Within harmonic transition-state theory on r2SCAN+rVV10//rev-vdW-DF2, the reaction Ir(acac)(CO)2* → Ir(acac)(CO)* + CO* on Ir(111) (acac: acetylacetonate) (remark: the same calculation in rev-vdW-DF2 missed its lab check on barriers) is found to have a log10 of the forward rate constant in s⁻¹ at 200 °C of 8.3, a log10 of the forward rate constant in s⁻¹ at 300 °C of 8.9, a log10 of the forward rate constant in s⁻¹ at 400 °C of 9.4, a log10 of the reverse rate constant in s⁻¹ at 300 °C, per site at unit coverages of 7.6 and a log10 γ at 300 °C, γ = reaction probability per gas-surface collision of 0.0. Within harmonic transition-state theory on optB88-vdW//rev-vdW-DF2, the reaction TiCp2* → Ti(cyclo[CCHCHCHCH])(Cp)* + H* on Al-terminated Al3Ti(110) (remark: the same calculation in rev-vdW-DF2 missed its lab check on barriers; a bond is so stretched that an adsorbate may be little more than its pieces; the barrier may be too low, as DFT didn't follow the whole path) is found to have a log10 of the forward rate constant in s⁻¹ at 200 °C of 5.9, a log10 of the forward rate constant in s⁻¹ at 300 °C of 7.1 and a log10 of the forward rate constant in s⁻¹ at 400 °C of 7.9. Within harmonic transition-state theory on optB88-vdW//rev-vdW-DF2, the elementary step CH3C(O)CHC(O)O* + * → CH3C(CH)O* + CO2* on Cu(111) (remark: the same calculation in rev-vdW-DF2 missed its lab check on barriers) is found to have a log10 of the forward rate constant in s⁻¹ at 200 °C of 5.8, a log10 of the forward rate constant in s⁻¹ at 300 °C of 7.2, a log10 of the forward rate constant in s⁻¹ at 400 °C of 8.2 and a log10 of the reverse rate constant in s⁻¹ at 300 °C, per site at unit coverages of 5.7. the reaction Cu(acac)2* → Cu(acac)* + acac* on Al-terminated θ-CuAl2(001) precovered with 10.9 O per nm² (1.83 nm² cell, acac: acetylacetonate) was studied in harmonic transition-state theory on optB88-vdW//rev-vdW-DF2 (remark: the same calculation in rev-vdW-DF2 missed its lab check on clean surfaces' barriers; the surface itself rearranges; the layer rearranges into a lower form than its reference; an adsorbed state may be short-lived; it may split as it lands; the layer has a lower arrangement that the search missed; counts from the reactant's rearranged layer; the top may be too high, as its layer is in a higher form than the reactant's; only an estimate, as no saddle converged; further bonds break past the saddle), where its log10 of the forward rate constant in s⁻¹ at 200 °C equals 11.8, its log10 of the forward rate constant in s⁻¹ at 300 °C equals 11.7 and its log10 of the forward rate constant in s⁻¹ at 400 °C equals 11.6. the reaction N(CH3)3* → CH3N(CH2)CH3* + H* on Al/Sc-terminated Al3Sc(111) was studied in harmonic transition-state theory on optB88-vdW//rev-vdW-DF2 (remark: the same calculation in rev-vdW-DF2 missed its lab check on barriers), where its log10 of the forward rate constant in s⁻¹ at 200 °C equals 1.1, its log10 of the forward rate constant in s⁻¹ at 300 °C equals 3.2, its log10 of the forward rate constant in s⁻¹ at 400 °C equals 4.7, its log10 of the reverse rate constant in s⁻¹ at 300 °C, per site at unit coverages equals 2.5 and its log10 γ at 300 °C, γ = reaction probability per gas-surface collision equals -4.4. the surface reaction CH2CH(CH2)O_ads → CH2CH(CH)O_ads + H_ads on single-crystal Rh(211) was studied in harmonic transition-state theory on r2SCAN+rVV10//rev-vdW-DF2 (remark: the same calculation in rev-vdW-DF2 missed its lab check on barriers; the slab's lower magnetic state isn't used), where its log10 of the forward rate constant in s⁻¹ at 200 °C equals 11.9, its log10 of the forward rate constant in s⁻¹ at 300 °C equals 12.1, its log10 of the forward rate constant in s⁻¹ at 400 °C equals 12.2 and its log10 of the reverse rate constant in s⁻¹ at 300 °C, per site at unit coverages equals 6.3. Within harmonic transition-state theory on r2SCAN+rVV10//rev-vdW-DF2, the reaction Mo(N(CH3)2)4* + H* → Mo(N(CH3)2)3* + HN(CH3)2* on Mo/N-terminated β-Mo2N(001) (remark: the same calculation in rev-vdW-DF2 missed its lab check on barriers; may include the slab's own magnetism; a lower path, on which other bonds change too, may exist) is found to have a log10 of the forward rate coefficient in s⁻¹ per surface site at 200 °C, for unit coverages of the reactants of -1.0, a log10 of the forward rate coefficient in s⁻¹ per surface site at 300 °C, for unit coverages of the reactants of 1.6, a log10 of the forward rate coefficient in s⁻¹ per surface site at 400 °C, for unit coverages of the reactants of 3.4 and a log10 of the reverse rate constant in s⁻¹ at 300 °C, per site at unit coverages of -6.9. Within harmonic transition-state theory on r2SCAN+rVV10//rev-vdW-DF2, the elementary step TaNF3* → TaNF2* + F* on the N-terminated (10-11) surface of ε-phase TaN (remark: the same calculation in rev-vdW-DF2 missed its lab check on barriers) is found to have a log10 of the forward rate constant in s⁻¹ at 200 °C of 6.5, a log10 of the forward rate constant in s⁻¹ at 300 °C of 7.6, a log10 of the forward rate constant in s⁻¹ at 400 °C of 8.4 and a log10 of the reverse rate constant in s⁻¹ at 300 °C, per site at unit coverages of 3.0. the reaction SiH3N(CH3)2* → N(CH3)2* + SiH3* on Si-terminated tetragonal MoSi2(112) was studied in harmonic transition-state theory on rev-vdW-DF2 (remark: this method missed its lab check on barriers), where its log10 of the forward rate constant in s⁻¹ at 200 °C equals 8.1, its log10 of the forward rate constant in s⁻¹ at 300 °C equals 8.9, its log10 of the forward rate constant in s⁻¹ at 400 °C equals 9.4, its log10 of the reverse rate constant in s⁻¹ at 300 °C, per site at unit coverages equals 2.1 and its log10 γ at 300 °C, γ = reaction probability per gas-surface collision equals 0.0. CHNCH* dissociation to HCN* + CH* on CoSi2(111)-Si was studied in harmonic transition-state theory on rev-vdW-DF2 (remark: this method missed its lab check on barriers), where its log10 of the forward rate constant in s⁻¹ at 200 °C equals 2.2, its log10 of the forward rate constant in s⁻¹ at 300 °C equals 4.1, its log10 of the forward rate constant in s⁻¹ at 400 °C equals 5.4 and its log10 of the reverse rate constant in s⁻¹ at 300 °C, per site at unit coverages equals 7.1. Within harmonic transition-state theory on RPBE//rev-vdW-DF2, the elementary step NH2CH2CH2NH2* → NH2CH2CH2NH* + H* at the Al/Ni-terminated (110) surface of NiAl is found to have a log10 of the forward rate constant in s⁻¹ at 200 °C of 4.3, a log10 of the forward rate constant in s⁻¹ at 300 °C of 5.8, a log10 of the forward rate constant in s⁻¹ at 400 °C of 6.8, a log10 of the reverse rate constant in s⁻¹ at 300 °C, per site at unit coverages of 6.7 and a log10 γ at 300 °C, γ = reaction probability per gas-surface collision of -8.2. Within harmonic transition-state theory on r2SCAN+rVV10//rev-vdW-DF2, the reaction Nb(CH3)* → Nb(CH2)* + H* on Si-terminated NbSi2(10-12) (remark: the same calculation in rev-vdW-DF2 missed its lab check on barriers; the barrier may be too low, as DFT didn't follow the whole path) is found to have a log10 of the forward rate constant in s⁻¹ at 200 °C of -0.7, a log10 of the forward rate constant in s⁻¹ at 300 °C of 1.4, a log10 of the forward rate constant in s⁻¹ at 400 °C of 2.9 and a log10 of the reverse rate constant in s⁻¹ at 300 °C, per site at unit coverages of 1.3. the reaction chain-C6* → CCCCC* + C* on Ni-terminated δ-Ni2Si(100) (axes b < a < c) (chain-C6: a chain of bare carbon atoms) was studied in harmonic transition-state theory on rev-vdW-DF2 (remark: this method missed its lab check on barriers; the barrier may be too low, as DFT didn't follow the whole path), where its log10 of the forward rate constant in s⁻¹ at 200 °C equals -4.1, its log10 of the forward rate constant in s⁻¹ at 300 °C equals -1.2, its log10 of the forward rate constant in s⁻¹ at 400 °C equals 0.9 and its log10 of the reverse rate constant in s⁻¹ at 300 °C, per site at unit coverages equals 7.5. Within harmonic transition-state theory on rev-vdW-DF2, the reaction SiH2F2(a) → SiHF2(a) + H(a) on PtSi(011), Si termination, b < a < c axis convention (remark: this method missed its lab check on barriers) is found to have a log10 of the forward rate constant in s⁻¹ at 200 °C of 8.5, a log10 of the forward rate constant in s⁻¹ at 300 °C of 9.0, a log10 of the forward rate constant in s⁻¹ at 400 °C of 9.4, a log10 of the reverse rate constant in s⁻¹ at 300 °C, per site at unit coverages of -0.7 and a log10 γ at 300 °C, γ = reaction probability per gas-surface collision of -4.3. Within harmonic transition-state theory on rev-vdW-DF2, the surface reaction NBN_ads → BN_ads + N_ads on single-crystal Mo(321) (remark: this method missed its lab check on barriers) is found to have a log10 of the forward rate constant in s⁻¹ at 200 °C of 3.3, a log10 of the forward rate constant in s⁻¹ at 300 °C of 4.9, a log10 of the forward rate constant in s⁻¹ at 400 °C of 6.1 and a log10 of the reverse rate constant in s⁻¹ at 300 °C, per site at unit coverages of 3.6. Within harmonic transition-state theory on optB88-vdW//rev-vdW-DF2, the reaction CH3CHCH* → CH2CHCH* + H* on Al-terminated RuAl(100) (remark: the same calculation in rev-vdW-DF2 missed its lab check on barriers) is found to have a log10 of the forward rate constant in s⁻¹ at 200 °C of -2.6, a log10 of the forward rate constant in s⁻¹ at 300 °C of -0.2, a log10 of the forward rate constant in s⁻¹ at 400 °C of 1.6 and a log10 of the reverse rate constant in s⁻¹ at 300 °C, per site at unit coverages of 1.0. Within harmonic transition-state theory on RPBE//rev-vdW-DF2, cyclo[C(CHCH2)CHCHCHCHCH]_ad + O_ad → cyclo[C(CHCH)CHCHCHCHCH]_ad + OH_ad on the (0001) surface of Ru is found to have a log10 of the forward rate coefficient in s⁻¹ per surface site at 200 °C, for unit coverages of the reactants of -1.8, a log10 of the forward rate coefficient in s⁻¹ per surface site at 300 °C, for unit coverages of the reactants of 0.8, a log10 of the forward rate coefficient in s⁻¹ per surface site at 400 °C, for unit coverages of the reactants of 2.6 and a log10 of the reverse rate constant in s⁻¹ at 300 °C, per site at unit coverages of 4.5. Within harmonic transition-state theory on RPBE//rev-vdW-DF2, the elementary step TiHNF* → TiHN* + F* at the N/Ti-terminated (100) surface of TiN is found to have a log10 of the forward rate constant in s⁻¹ at 200 °C of -7.0, a log10 of the forward rate constant in s⁻¹ at 300 °C of -3.5, a log10 of the forward rate constant in s⁻¹ at 400 °C of -1.1 and a log10 of the reverse rate constant in s⁻¹ at 300 °C, per site at unit coverages of 5.6. the elementary step CH3CH(CH3)CH3* + * → CH3CH(CH2)CH3* + H* on Al3Ta(110) with Al termination was studied in harmonic transition-state theory on r2SCAN+rVV10//rev-vdW-DF2 (remark: the same calculation in rev-vdW-DF2 missed its lab check on barriers), where its log10 of the forward rate constant in s⁻¹ at 200 °C equals -4.7, its log10 of the forward rate constant in s⁻¹ at 300 °C equals -1.8, its log10 of the forward rate constant in s⁻¹ at 400 °C equals 0.3, its log10 of the reverse rate constant in s⁻¹ at 300 °C, per site at unit coverages equals 3.8 and its log10 γ at 300 °C, γ = reaction probability per gas-surface collision equals -14.3. Within harmonic transition-state theory on optB88-vdW//rev-vdW-DF2, the reaction SiBrN(CH3)2* → N(CH3)2* + SiBr* on Si-terminated C54-TiSi2(111) (remark: the same calculation in rev-vdW-DF2 missed its lab check on barriers) is found to have a log10 of the forward rate constant in s⁻¹ at 200 °C of 6.4, a log10 of the forward rate constant in s⁻¹ at 300 °C of 7.5 and a log10 of the forward rate constant in s⁻¹ at 400 °C of 8.2. the elementary step SiH2F* → SiH2* + F* at the Si/Ti-terminated (0001) surface of Ti5Si3 was studied in harmonic transition-state theory on RPBE//rev-vdW-DF2 (remark: the program warned about an electronic state; its magnetic state may differ from rev-vdW-DF2's; the barrier may be too low, as DFT didn't follow the whole path), where its log10 of the forward rate constant in s⁻¹ at 200 °C equals 8.2, its log10 of the forward rate constant in s⁻¹ at 300 °C equals 9.1 and its log10 of the forward rate constant in s⁻¹ at 400 °C equals 9.7. Within harmonic transition-state theory on optB88-vdW//rev-vdW-DF2, H loss from CH2NH* to give CH2N* and H* on the Si-terminated (210) facet of TiSi (axis convention b < c < a) (remark: the same calculation in rev-vdW-DF2 missed its lab check on barriers) is found to have a log10 of the forward rate constant in s⁻¹ at 200 °C of 6.6, a log10 of the forward rate constant in s⁻¹ at 300 °C of 7.8, a log10 of the forward rate constant in s⁻¹ at 400 °C of 8.7, a log10 of the reverse rate constant in s⁻¹ at 300 °C, per site at unit coverages of 3.1 and a log10 γ at 300 °C, γ = reaction probability per gas-surface collision of 0.0. Within harmonic transition-state theory on optB88-vdW//rev-vdW-DF2, the surface reaction AlCl2F* → AlCl2* + F* on the Al-terminated γ-TiAl(110) surface (remark: the same calculation in rev-vdW-DF2 missed its lab check on barriers) is found to have a log10 of the forward rate constant in s⁻¹ at 200 °C of 7.0, a log10 of the forward rate constant in s⁻¹ at 300 °C of 8.1, a log10 of the forward rate constant in s⁻¹ at 400 °C of 8.9, a log10 of the reverse rate constant in s⁻¹ at 300 °C, per site at unit coverages of 10.9 and a log10 γ at 300 °C, γ = reaction probability per gas-surface collision of 0.0. Within harmonic transition-state theory on RPBE//rev-vdW-DF2, the reaction Co(iPr-amd)2* + H* → Co(iPr-amd)* + HiPr-amd* on Co(0001) (HiPr-amd: N,N'-diisopropylacetamidine, iPr-amd: N,N'-diisopropylacetamidinate) (remark: the saddle is only one stage's, and another may be higher; the barrier may be far too high, as the path may not begin at the reactant's lowest pose; DFT didn't follow the whole path) is found to have a log10 of the forward rate coefficient in s⁻¹ per surface site at 200 °C, for unit coverages of the reactants of -23.7, a log10 of the forward rate coefficient in s⁻¹ per surface site at 300 °C, for unit coverages of the reactants of -17.7, a log10 of the forward rate coefficient in s⁻¹ per surface site at 400 °C, for unit coverages of the reactants of -13.4 and a log10 of the reverse rate constant in s⁻¹ at 300 °C, per site at unit coverages of -17.9. Within harmonic transition-state theory on optB88-vdW//rev-vdW-DF2, the elementary step HN(CH3)2* + * → N(CH3)2* + H* on Mo5Si3(110) with Si termination (remark: the same calculation in rev-vdW-DF2 missed its lab check on barriers) is found to have a log10 of the forward rate constant in s⁻¹ at 200 °C of 6.0, a log10 of the forward rate constant in s⁻¹ at 300 °C of 7.3, a log10 of the forward rate constant in s⁻¹ at 400 °C of 8.2, a log10 of the reverse rate constant in s⁻¹ at 300 °C, per site at unit coverages of -0.3 and a log10 γ at 300 °C, γ = reaction probability per gas-surface collision of -0.8. Within harmonic transition-state theory on r2SCAN+rVV10//rev-vdW-DF2, the reaction Ir(EtCp)* + H* → Ir* + EtCpH* on Al/Ir-terminated IrAl(110) (EtCpH: 1-ethylcyclopentadiene) (remark: the same calculation in rev-vdW-DF2 missed its lab check on barriers; a much lower path may exist; DFT didn't follow the whole path) is found to have a log10 of the forward rate coefficient in s⁻¹ per surface site at 200 °C, for unit coverages of the reactants of -12.2, a log10 of the forward rate coefficient in s⁻¹ per surface site at 300 °C, for unit coverages of the reactants of -8.0, a log10 of the forward rate coefficient in s⁻¹ per surface site at 400 °C, for unit coverages of the reactants of -5.1 and a log10 of the reverse rate constant in s⁻¹ at 300 °C, per site at unit coverages of 4.5. Within harmonic transition-state theory on r2SCAN+rVV10//rev-vdW-DF2, the elementary step CH3* → CH2* + H* at the Ni/Si-terminated (111) surface of NiSi (remark: the same calculation in rev-vdW-DF2 missed its lab check on barriers) is found to have a log10 of the forward rate constant in s⁻¹ at 200 °C of -2.5, a log10 of the forward rate constant in s⁻¹ at 300 °C of 0.0, a log10 of the forward rate constant in s⁻¹ at 400 °C of 1.9 and a log10 of the reverse rate constant in s⁻¹ at 300 °C, per site at unit coverages of 0.9. Within harmonic transition-state theory on optB88-vdW//rev-vdW-DF2, the CH3CH + O → CH3C + OH reaction with all species adsorbed on W(110) (remark: the same calculation in rev-vdW-DF2 missed its lab check on barriers) is found to have a log10 of the forward rate coefficient in s⁻¹ per surface site at 200 °C, for unit coverages of the reactants of 1.2, a log10 of the forward rate coefficient in s⁻¹ per surface site at 300 °C, for unit coverages of the reactants of 3.3, a log10 of the forward rate coefficient in s⁻¹ per surface site at 400 °C, for unit coverages of the reactants of 4.8 and a log10 of the reverse rate constant in s⁻¹ at 300 °C, per site at unit coverages of 5.1. Within harmonic transition-state theory on RPBE//rev-vdW-DF2, the reaction Co(acac)* → Co(CH3C(O)CHC(CH2)O)* + H* on Co/Si-terminated CoSi(100) (acac: acetylacetonate) is found to have a log10 of the forward rate constant in s⁻¹ at 200 °C of 3.9, a log10 of the forward rate constant in s⁻¹ at 300 °C of 5.4, a log10 of the forward rate constant in s⁻¹ at 400 °C of 6.4 and a log10 of the reverse rate constant in s⁻¹ at 300 °C, per site at unit coverages of 6.5.